{"compound": "Fe4Pt2Pd5Ni5", "space_group": "Cm", "method": "PET-OMat-S (machine-learned potential)", "K0 [GPa]": 142}
{"compound": "PdNiAuIn2", "space_group": "P3m1", "method": "DFT (PBEsol)", "K0 [GPa]": 128}
{"compound": "Lu2CAt2", "space_group": "P-3m1", "method": "rVV10", "K0 [GPa]": 41}
{"compound": "Au4SiO4", "space_group": "P42/n", "method": "DFT (PBEsol)", "K0 [GPa]": 82}
{"compound": "HfTiAg2", "space_group": "Cmm2", "method": "r2SCAN meta-GGA", "K0 [GPa]": 126}
{"compound": "In3As2P", "space_group": "Cmc21", "method": "DFT (PBEsol)", "K0 [GPa]": 58}
{"compound": "Mg3InO", "space_group": "Pm-3m", "method": "r2SCAN meta-GGA", "K0 [GPa]": 74}
{"compound": "In2Ga2BAs5", "space_group": "I-4m2", "method": "PET-MAD-S 1.6+D3(BJ) (machine-learned potential)", "K0 [GPa]": 71}
{"compound": "SrLaCo", "space_group": "Cmcm", "method": "r2SCAN meta-GGA", "K0 [GPa]": 12}
{"compound": "MgHfN2", "space_group": "R-3m", "method": "PET-OMat-S (machine-learned potential)", "K0 [GPa]": 179}
{"compound": "Ba2SeTe", "space_group": "Pmmn", "method": "PET-OMAD-S (machine-learned potential)", "K0 [GPa]": 34}
{"compound": "Ti4Fe2Ir4Pd2Zn3Ga", "space_group": "Fmm2", "method": "MACE-MPA-0 (machine-learned potential)", "K0 [GPa]": 183}
{"compound": "Al4ZrTi2O12", "space_group": "R-3", "method": "SevenNet-l3i5 (machine-learned potential)", "K0 [GPa]": 212}
{"compound": "Ta3V2Mo3", "space_group": "Immm", "method": "DFT (PBEsol)", "K0 [GPa]": 231}
{"compound": "NiPtO3", "space_group": "R-3", "method": "DFT (PBEsol)", "remark": "not the ground state", "K0 [GPa]": 210}
{"compound": "HfZr2NbN4", "space_group": "R3m", "method": "DFT (PBEsol)", "K0 [GPa]": 286}